{"compound": "RuNi", "space_group": "R-3m", "system": "-1.6% biaxial strain in the (0001) plane", "method": "DFT-LDA", "density of states within about 0.2 eV of the Fermi level [states/eV per atom]": 1.220, "mean Fermi velocity [10⁵ m/s]": 3.874, "energy relative to the unstrained cell [meV/atom]": 13.57}